First-principles data

zinc-blende GaAs (space group F-43m), vacancy of Ga, charge 0, spin 3/2, about C3v symmetry, nucleus: As with 4 Ga at 2.45 to 2.47 Å, 4.02 Å from the atom with the most spin, mean of 3 alike | DFT-HSE06 (remark: the isotropic part lacks core polarization; in a test radical the isotropic part was over 25% off the all-electron value) | A_iso(⁷⁵As): 11.4 MHz | axial hyperfine interaction parameter b for ⁷⁵As (where A∥ = a + 2b): 5.30 MHz
SiH2Cl2 adsorbed on Si-terminated tetragonal WSi2(112) | rev-vdW-DF2 | change in zero-point energy upon adsorption: 0.01 eV | total net Bader charge summed over the adsorbate atoms: -0.04 e | work function change upon adsorption at one adsorbate per 1.24 nm²: -0.06 eV | top harmonic vibrational frequency of the adsorbed species: 2211 cm-1